DFT results

BiO₃Sc (space group No. 161)
functional: PW91
E_form: -2.4 eV per atom